Calculated properties

Task: estimate the DFT-PBEsol result for Cu2InS3 in Cm.
Answer: electronic density of states near the Fermi level (within about 0.4 eV) 0.471 states/eV per atom

Task: estimate the r2SCAN+SOC result for TiIrGe in Pnma.
Answer: electronic density of states near the Fermi level (within about 0.4 eV) 0.645 states/eV per atom

Q: What does DFT-HSE06 give for neutral antisite La on the Ag sublattice (4-fold site) in La$_2$Ag$_3$Zn$_4$In in P-4m2 (supercell size: 30 atoms)?
A: The electronic density of states near the Fermi level (within about 0.4 eV) is 0.555 states/eV per atom.

Q: What does DFT-HSE06 give for a neutral vacancy on the Rh sublattice in RhCo$_2$ in Fd-3m (supercell size: 24 atoms)?
A: The electronic density of states near the Fermi level (within about 0.4 eV) is 0.372 states/eV per atom, the spin polarization around the Fermi energy is -44.88 %, the total magnetization of the cell is 37.04 Bohr magnetons and the maximum site-projected spin moment is 2.182 Bohr magnetons.

Q: What does DFT (LDA) give for a Cl-for-N substitution (next to 5 Ti and 1 V) in Ti$_5$VC$_3$N$_3$ in Pm (1 of 6 replaced)?
A: The electronic density of states near the Fermi level (within about 0.4 eV) is 0.367 states/eV per atom.

Q: What does DFT-PBEsol give for neutral antisite In on the Ir sublattice in Ba$_3$Ir$_4$In$_4$ in I-42m (supercell size: 33 atoms)?
A: The electronic density of states near the Fermi level (within about 0.4 eV) is 0.649 states/eV per atom.

Task: estimate the DFT-r2SCAN result for a neutral vacancy on the Pd sublattice in Ti$_4$Co$_3$Pd in R-3m (supercell size: 32 atoms) (remark: doubtful).
Answer: electronic density of states near the Fermi level (within about 0.4 eV) 0.810 states/eV per atom, spin polarization around the Fermi energy 18.71 %, total magnetization of the cell 7.927 Bohr magnetons and maximum site-projected spin moment 1.606 Bohr magnetons

Q: What does DFT-HSE06 give for a Pb-for-Nb substitution (site 1 of 3) in TaNb$_6$C$_2$N$_5$ in P-6m2 (16.7% Pb substitution)?
A: The electronic density of states near the Fermi level (within about 0.4 eV) is 0.298 states/eV per atom.